Computed values

| compound | symmetry | functional | volume [Å³ per atom] |
|---|---|---|---|
| Cu₂BeS₂ | No. 115 | HSE06 | 14.4 |